Simulation summary

r2SCAN+rVV10 predicts that B-Y co-doped wurtzite AlN with 12.5% B and 12.5% Y on the cation sites (zero stress, one Al36B6Y6N48 special quasirandom structure (SQS), single-domain) has a clamped-ion piezoelectric constant e33 of -0.52 C m⁻², an ionic contribution to the piezoelectric coefficient e33 of 2.16 C m⁻² and an elastic constant C33 without internal-strain relaxation of 440 GPa.
r2SCAN+rVV10 predicts that polar orthorhombic (Pca21) HfO2 with Al on 12.5% of the cation sites, Ce on 6.25% of the cation sites and compensating vacancies on 3.12% of the O sites (stress-free, one quasi-random Hf26Al4Ce2O62 cell, single domain, axis 1 the long one and 3 along the polarization as counted from fluorite) has a clamped-ion piezoelectric constant e33 of 0.50 C m⁻², an ionic contribution to the piezoelectric coefficient e33 of -2.91 C m⁻² and an elastic constant C33 without internal-strain relaxation of 436 GPa.
r2SCAN+rVV10 predicts that Ge-doped polar orthorhombic Hf0.5Zr0.5O2 (Pca2₁) with Ge on 6.25% of cation sites (one Hf15Zr15Ge2O64 quasi-random supercell as a single-domain (001) film, equibiaxial strain of +2%, Voigt axes set with 1 on the long axis and 3 on the polarization vector counted from the fluorite structure) has a clamped-ion piezoelectric constant e33 of 0.50 C m⁻², an ionic contribution to the piezoelectric coefficient e33 of -2.95 C m⁻² and an elastic constant C33 without internal-strain relaxation of 424 GPa.
r2SCAN+rVV10 gives wurtzite ZnO with Cd on 25% of the cation sites ((0001) film at +1% biaxial strain, one quasi-random Zn36Cd12O48 cell, single domain) a clamped-ion piezoelectric constant e33 of -0.63 C m⁻², an ionic contribution to the piezoelectric coefficient e33 of 2.24 C m⁻² and an elastic constant C33 without internal-strain relaxation of 266 GPa.
r2SCAN+rVV10 gives Mg-Hf co-doped wurtzite GaN with 8.33% Mg and 8.33% Hf on the cation sites ((0001) layer biaxially strained by 0%, one quasi-random Ga40Mg4Hf4N48 structure, one polar domain) a clamped-ion piezoelectric constant e33 of -0.83 C m⁻², an ionic contribution to the piezoelectric coefficient e33 of 2.08 C m⁻² and an elastic constant C33 without internal-strain relaxation of 423 GPa.
r2SCAN+rVV10 predicts that vacancy-compensated Cd-doped Pca2₁ Hf0.5Zr0.5O2, Cd on 6.25% of cation sites and vacancies on 3.12% of O sites (no applied stress, random alloy modelled by one Hf15Zr15Cd2O62 SQS, single-domain, axis convention: 1 the longest axis, 3 parallel to P on the fluorite-referenced branch) has a clamped-ion piezoelectric constant e33 of 0.56 C m⁻², an ionic contribution to the piezoelectric coefficient e33 of -1.73 C m⁻² and an elastic constant C33 without internal-strain relaxation of 417 GPa.
r2SCAN+rVV10 gives vacancy-compensated Gd-doped Pca2₁ Hf0.5Zr0.5O2, Gd on 6.25% of cation sites and vacancies on 1.56% of O sites (one Hf15Zr15Gd2O63 quasi-random supercell as a single-domain (111) film, equibiaxial strain of -2%, Voigt axes set with 1 on the long axis and 3 on the polarization vector counted from the fluorite structure) a clamped-ion piezoelectric constant e33 of 0.61 C m⁻², an ionic contribution to the piezoelectric coefficient e33 of -2.53 C m⁻² and an elastic constant C33 without internal-strain relaxation of 451 GPa.
r2SCAN+rVV10 gives wurtzite AlN with Ca on 16.7% of the cation sites and Zr on 16.7% of the cation sites ((0001) film at +2% biaxial strain, one quasi-random Al32Ca8Zr8N48 cell, single domain) a clamped-ion piezoelectric constant e33 of -0.42 C m⁻², an ionic contribution to the piezoelectric coefficient e33 of 2.69 C m⁻² and an elastic constant C33 without internal-strain relaxation of 344 GPa.